Calculated properties

monoclinic K$_3$Lu$_3$Pt$_2$S$_{10}$ (space group Cm, monoclinic) by HSE06 → computed E$_{gap}$ 2.16 eV
triclinic RbTlAg$_2$I$_6$ (space group P1, triclinic) by r²SCAN+rVV10 → E$_{form}$ -0.56 eV atom⁻¹